- hexagonal PtNi<sub>3</sub> (P6<sub>3</sub>/mmc): r2SCAN formation energy per atom -0.06 eV atom⁻¹